1. yttrium indium nitride Y<sub>3</sub>In<sub>5</sub>N<sub>8</sub> (Cmm2), +1.2% biaxial strain in the (001) plane: PET-OMAD-S (machine-learned potential) energy relative to the unstrained cell 3.986 meV/atom, mean in-plane stress, positive in tension 3.972 GPa
2. SnSiO4 (Cmmm), +2.4% biaxial strain in the (010) plane: rigid-ion Morse (force field) energy relative to the unstrained cell 23.45 meV/atom, mean in-plane stress, positive in tension 14.74 GPa
3. sodium lithium niobium oxide NaLiNb<sub>2</sub>O<sub>6</sub> (R3), +1.5% biaxial strain in the (11-20) plane: GGA-PBEsol energy relative to the unstrained cell 3.089 meV/atom, mean in-plane stress, positive in tension 3.083 GPa
4. lead zirconate (Amm2), +1% uniaxial strain along [010]: PET-OMat-S (machine-learned potential) energy relative to the unstrained cell 0.808 meV/atom, uniaxial stress, positive in tension 1.700 GPa
5. hafnium zirconium titanium oxide HfZrTi<sub>2</sub>O<sub>8</sub> (Cm), -2% uniaxial strain along [010]: r²SCAN energy relative to the unstrained cell 3.606 meV/atom, uniaxial stress, positive in tension -4.288 GPa
6. titanium molybdenum platinum silicide Ti<sub>2</sub>MoPtSi<sub>4</sub> (Pm), +3% biaxial strain in the (001) plane: GGA-PBEsol energy relative to the unstrained cell 3.288 meV/atom, mean in-plane stress, positive in tension 1.951 GPa
7. ordered Ge<sub>0.5</sub>Si<sub>0.5</sub>O<sub>2</sub> (Cmmm), +2.25% shear strain between [001] and [100]: GGA-PBEsol energy relative to the unstrained cell 2.863 meV/atom, shear stress 4.756 GPa
8. zirconium titanium chromium carbide ZrTi<sub>2</sub>CrC<sub>4</sub> (C2/m), +1% biaxial strain in the (001) plane: PET-OMat-S (machine-learned potential) energy relative to the unstrained cell 3.004 meV/atom, mean in-plane stress, positive in tension 4.526 GPa
9. W3Ge2Si4 (Fmm2), -1.6% biaxial strain in the (010) plane: PET-MAD-S 1.6 (machine-learned potential) energy relative to the unstrained cell 12.12 meV/atom, mean in-plane stress, positive in tension -8.982 GPa
10. Al<sub>3</sub>P<sub>2</sub>As (C222), +1.6% biaxial strain in the (001) plane: GGA-PBEsol energy relative to the unstrained cell 3.844 meV/atom, mean in-plane stress, positive in tension 1.814 GPa
11. Au2Ag7Sn3 (Amm2), +1.2% shear strain between [010] and [100]: r²SCAN energy relative to the unstrained cell 0.004 meV/atom, shear stress -0.046 GPa
12. PtAgCuAl (Pmmm), +0.8% uniaxial strain along [010]: SevenNet-l3i5 (machine-learned potential) energy relative to the unstrained cell 0.223 meV/atom, uniaxial stress, positive in tension 0.612 GPa